Calculated properties

Task: estimate the DFT (PBEsol) result for MnRuRhGe (F4̄3m).
Answer: Poisson's ratio (Hill) 0.317, speed of sound (longitudinal, polycrystalline) 5.965 km/s, shear sound speed (polycrystalline) 3.088 km/s and ΘD (elastic) 435.0 K